With PBEsol on r2SCAN geometries, we obtain for an extra Ag atom in organosilicate glass (SiCOH) with two methyl groups to three Si (mean over cells' lowest sites) (remark: not checked against measurements; the glass is a bond-switching model; inside a band) a (+1/+2) double donor level above the valence band of -1.08 eV.

Calculations on an As(Si)-Sb(Si) pair in diamond cubic Si (spin magnetic moments of 1 and 0 μB in charge states +1 and 0, respectively) with HSE (remark: it has rearranged away from the named sites; the pair isn't bound at some charges) yield a (0/+1) donor level above the valence band of 0.84 eV and a (0/+1) donor level below the conduction band of 0.30 eV.

With r²SCAN, we obtain for a Be(Si)-P(C) pair in 4H-SiC (lowest-energy configuration for each charge state) (remark: not checked against measurements) a (-1/0) acceptor level above the valence band of 0.53 eV, a ∂(ε(0/-1) − E_VBM)/∂P of 7 meV/GPa and a d(EC − ET)/dp, 0/-1 level of -5 meV/GPa.

With DD-r2SCAN, we obtain for the point defect O(N) in wurtzite AlN (P6_3mc) (spin magnetic moments of 1 and 0 μB in charge states 0 and -1, respectively) (remark: one charge is never the lowest (negative U)) a (-1/0) acceptor level above the valence band of 5.62 eV and a (-1/0) acceptor level below the conduction band of 1.02 eV.

Calculations on the point defect Ni(i) in cubic Dy2O3 with r2SCAN with HSE06 band edges (remark: a lower state may be missing; less sure for a partly filled d or f shell; the host's gap may be too narrow) yield a (+2/+3) triple donor level above the valence band of 0.63 eV, a (+2/+3) triple donor level below the conduction band of 4.82 eV, a (+1/+2) double donor level above the valence band of 2.75 eV, a (+1/+2) double donor level below the conduction band of 2.70 eV, a (0/+1) donor level above the valence band of 3.35 eV and a (0/+1) donor level below the conduction band of 2.10 eV.

Calculations on the point defect Ag(Si) in Si2CN4 (Aea2) with DD-RSH-CAM (remark: less sure for a partly filled d or f shell; the carriers may be the host's own; a charge may not be stable) yield a (+2/+3) triple donor level above the valence band of 0.77 eV and a (+2/+3) triple donor level below the conduction band of 6.69 eV.

Calculations on Ge on P's site in InAl3P4 (P-43m) (an ordered alloy) with G0W0 from r2SCAN + r2SCAN relaxation energies (remark: the host's gap may be too narrow; not converged with the cell's size; not checked against measurements) yield a (0/+1) donor level above the valence band of 0.43 eV and a (-1/0) acceptor level above the valence band of 0.90 eV.

Calculations on the point defect Mg(i) in ordered GeSe0.75S0.25 (P-1) (alloy with ordered site occupancies) with HSE (remark: a lower state may be missing; the guest may have taken a host atom's site; this method missed its lab check) yield a (0/+2) transition level above the valence band of 0.81 eV and a (0/+2) transition level below the conduction band of 0.66 eV.

Calculations on the point defect Ca(Y) in C-type Y2O3 (Y site with 6 O ligands, mean bond length 2.28 Å, net spin moment 1 μB when the charge is 0 and 0 μB when it is -1) with HISS (remark: the same atoms are lower as another defect; this method missed its lab check) yield a (-1/0) acceptor level above the valence band of 1.14 eV and a (-1/0) acceptor level below the conduction band of 5.28 eV.

With rev-vdW-DF2, we obtain for Nb on W's site beside C on Se's site in free-standing monolayer 2H-WSe2 (remark: such values missed their lab check) a (-2/-1) double acceptor level above the valence band of 2.01 eV, a (-2/-1) double acceptor level below the conduction band of -0.41 eV and a Fermi-level position of the -1/-2 charge-state transition, with the vacuum level as zero of -3.30 eV.

With G0W0 from r2SCAN + r2SCAN+rVV10 relaxation energies, we obtain for C on Sb's site in BiSbTe3 (P2/m) (an ordered alloy) (remark: an unsure finite-size correction; spin-orbit coupling matters here, and is left out; a charge may not be stable; not converged with the cell's size; not checked against measurements) a (0/+1) donor level above the valence band of 0.28 eV and a (-1/0) acceptor level above the valence band of 0.35 eV.

With HSE, we obtain for Y_Mo+V_Te defect complex in free-standing 2H-MoTe2 single layer (remark: such values missed their lab check) a (0/+1) donor level above the valence band of -0.05 eV, a (0/+1) donor level below the conduction band of 1.62 eV, a Fermi-level position of the +1/0 charge-state transition, with the vacuum level as zero of -5.26 eV, a (-1/0) acceptor level above the valence band of 0.70 eV, a (-1/0) acceptor level below the conduction band of 0.87 eV and a Fermi-level position of the 0/-1 charge-state transition, with the vacuum level as zero of -4.51 eV.

Calculations on Au on Al's site in GaAl7N8 (Cm) (an ordered alloy, on the 2a site with 4 N neighbours at a mean 1.90 Å) with r2SCAN with HSE06 band edges (remark: spin-orbit coupling matters here, and is left out; less sure for a partly filled d or f shell; the host's gap may be too narrow) yield a (0/+1) donor level above the valence band of 1.29 eV, a (0/+1) donor level below the conduction band of 3.94 eV, a (-1/0) acceptor level above the valence band of 2.14 eV, a (-1/0) acceptor level below the conduction band of 3.09 eV, a (-2/-1) double acceptor level above the valence band of 2.90 eV and a (-2/-1) double acceptor level below the conduction band of 2.33 eV.

Calculations on a Va(O)-Va(O) pair in monoclinic HfO2 (first O site 4-coordinate by Hf, mean 2.20 Å, second O site 3-coordinate by Hf, mean 2.08 Å, spin-only moments 0 μB (charge +2) and 1 μB (charge +1), charge +2 in a higher-lying local minimum) with HISS (remark: the pair isn't bound at some charges; this method missed its lab check) yield a (+1/+2) double donor level above the valence band of 4.23 eV and a (+1/+2) double donor level below the conduction band of 2.34 eV.

Calculations on the point defect Va(Al) in cubic AlAs (spin magnetic moments of 1 and 0 μB in charge states -2 and -3, respectively) with DD-r2SCAN yield a (-3/-2) triple acceptor level above the valence band of 1.50 eV and a (-3/-2) triple acceptor level below the conduction band of 0.85 eV.

With G0W0 from r2SCAN + r2SCAN relaxation energies, we obtain for the point defect Rh(Ba) in tetragonal BaTiO3 (remark: the perfect host is probably unstable at 0 K; less sure for a partly filled d or f shell; the host's gap is unsure; a doubtful quasiparticle; not converged with the cell's size; not checked against measurements) a (+1/+2) double donor level above the valence band of 0.57 eV and a (-1/0) acceptor level above the valence band of 2.44 eV.

Calculations on the point defect N(O) in anatase TiO2 (M_tot = 0 μ_B at q = +1, M_tot = 1 μ_B at q = 0, metastable state at q = +1) with DD-r2SCAN (remark: one charge is never the lowest (negative U); a lower electronic state was found; the host itself traps this carrier about as well) yield a (0/+1) donor level above the valence band of 0.64 eV and a (0/+1) donor level below the conduction band of 3.33 eV.

Calculations on the point defect Ti(i) in alpha-Al2O3 (R-3c) with DD-RSH-CAM (remark: a lower state may be missing; less sure for a partly filled d or f shell; the host's gap may be too wide; this method missed its lab check) yield a (-4/-2) transition level above the valence band of 9.20 eV and a (-4/-2) transition level below the conduction band of 0.79 eV.

Calculations on a F(N)-Zn(Ga) pair in wurtzite GaN (lowest-energy configuration for each charge state) with r²SCAN (remark: one charge would lose its carrier to a band; not checked against measurements) yield a (-1/+1) transition level above the valence band of 2.55 eV, a ∂(ε(+1/-1) − E_VBM)/∂P of -1 meV/GPa and a d(EC − ET)/dp, +1/-1 level of 36 meV/GPa.

Calculations on Sc on Be's site in wurtzite BeO (P63mc) with HSE (remark: less sure for a partly filled d or f shell; the host's gap may be too narrow; this method missed its lab check) yield a (0/+1) donor level above the valence band of 6.80 eV and a (0/+1) donor level below the conduction band of 2.77 eV.

Calculations on Mn interstitial in hydrogenated amorphous silicon carbonitride (a-SiCN:H, 39 at.% H) (averaged over cells with only the lowest-energy site of each counted) with DD-PBE0 on r2SCAN geometries (remark: not checked against measurements; the glass is a bond-switching model) yield a (0/+2) transition level above the valence band of 2.28 eV.

With r2SCAN+rVV10 with HSE06 band edges + a hydrogenic model with r2SCAN's band mass, we obtain for the point defect N(Se) in rhombohedral Bi2Se3 (6c site, 3-fold coordinated by bismuth, average site–Bi distance 2.85 Å) (remark: spin-orbit coupling matters here, and is left out; this method missed its lab check) a (-1/0) acceptor level above the valence band of 0.00 eV and a (-1/0) acceptor level below the conduction band of 0.81 eV.

With HSE, we obtain for the point defect B(Mo) in alpha-MoO3 (remark: the host's gap is unsure) a (+1/+2) double donor level above the valence band of 0.62 eV, a (+1/+2) double donor level below the conduction band of 2.90 eV, a (0/+1) donor level above the valence band of 2.28 eV, a (0/+1) donor level below the conduction band of 1.24 eV, a (-1/0) acceptor level above the valence band of 2.78 eV and a (-1/0) acceptor level below the conduction band of 0.74 eV.

With HSE, we obtain for a Sc(Hf)-Ta(Hf) pair in ordered Hf0.5Zr0.5O2 (Pc) (ordered alloy, lowest-energy configuration for each charge state) (remark: not checked against measurements) a (0/+1) donor level above the valence band of 0.59 eV, a ∂(ε(+1/0) − E_VBM)/∂P of -3 meV/GPa and a d(EC − ET)/dp, +1/0 level of 14 meV/GPa.